Calculated properties

formula  case  functional  remark  log10 of the uptake selectivity for Cu(111) over Ta2O5 (ratio of rates) at 250 °C
bare Cu(111) versus amorphous Ta2O5 with 4.7 OH per nm²  initial uptake of (cyclopentadienyl)trimethoxohafnium with no inhibitor, precursor at 10 Pa  transition-state theory on optB88-vdW//r2SCAN+rVV10 (no better than guessing on published processes)  r2SCAN+rVV10 missed its lab check on sticking probabilities; first steps on ideal surfaces, not a film's selectivity; one patch of a glass that a learned potential made; the slab has a lower form; this approach missed its lab check on selectivity  -6.0